Computed values

Task: estimate the rigid-ion Morse (force field) result for the (001) facet of Fe2GeO5 [Cmcm, orthorhombic] (4.7 Å slab).
Answer: surface formation energy 2.8 J/m^2

Task: estimate the DFT (PBEsol) result for TiNiAl5 [P4/mmm, tetragonal].
Answer: volume 15 Å^3/atom